compound, symmetry, theory, remark, SrCaCo4Ga4–SrCaCo4B4 mixing energy (F222 endmembers as reference) [meV atom⁻¹]
monoclinic SrCaCo4GaB3, "C2, No. 5", PBEsol, doubtful: the cell and its end members may not have kept one structure, 64.56
monoclinic SrCaCo4Ga2B2, "C2, No. 5", r2SCAN, doubtful: the cell and its end members may not have kept one structure, 111.6